First-principles data

Formula & Symmetry & Theory & Result \\
\hline
Na3Yb2CrO6 & C2/m & r²SCAN+U shifted to the HSE06 gap & onset of direct absorption at 1 per μm 4.50 eV; calculated onset above band gap 0.04 eV; onset of direct absorption at 10 per μm 6.21 eV; direct absorption at 589 nm 0.00 per μm; efficiency of an ideal solar cell 0.5 μm thick by direct absorption 0.0 % \\
Er2MgGe2 & P4/mbm & DFT-r2SCAN & absorption of a small sphere in water (400 to 700 nm) 11 μm²/μm³; absorption of a small sphere in water (700 to 1350 nm) 5.1 μm²/μm³ \\
CoAc4Br5 & Immm, orthorhombic & r²SCAN+rVV10 & states at the Fermi level 0.27 per eV per atom \\
Ga3PtSc2 & P3m1, trigonal & DFT-r2SCAN & mean Bader basin volume (Sc) 11.4 Å³; mean Bader basin volume (Pt) 26.4 Å³; mean Bader basin volume (Ga) 19.5 Å³ \\
Al2ZnPd8 & C2/m, monoclinic & DFT-r2SCAN & field gradient Vzz (Zn) -2.88 ×10²¹ V/m²; field gradient's asymmetry (Zn) 0.28; quadrupole coupling size (Zn) 8.48 MHz; highest NQR line (Zn) 2.51 MHz; field gradient Vzz (Al) -1.09 ×10²¹ V/m²; field gradient's asymmetry (Al) 0.48 \\
PtMg2Ge2 & C2/m, monoclinic & DFT-r2SCAN & states at the Fermi level per eV per atom of its element (Pt 5d) 0.20; states at the Fermi level per eV per atom of its element (Ge 4s) 0.030; states at the Fermi level per eV per atom of its element (Ge 4p) 0.40 \\
Al2GaPdSc3Ge2 & Amm2, orthorhombic & DFT-r2SCAN & volume 17.4 Å³ per atom \\
C10H12N2O8S2 & P-1 & r²SCAN+rVV10 & energy of formation -0.43 eV per atom \\
Ti3Te2Se2 & C2/m, monoclinic & DFT-r2SCAN & log moment slope with log volume 1.94; hydrostatic bulk modulus 52.2 GPa \\
IrNb14Ta & Cmmm, orthorhombic & DFT-r2SCAN & mean Bader charge (Ta) -0.04 e; mean Bader charge (Nb) 0.14 e; mean Bader charge (Ir) -1.96 e \\
Sc4Ru2In5 & P2/m & DFT-r2SCAN & electrons per atom (filled shells, In 5p) 2.2; band centre from the Fermi level (filled shells, In 5p) -2.73 eV \\
NbBi6O12 & R-3, rhombohedral & DFT-r2SCAN & states at the Fermi level 0.50 per eV per atom \\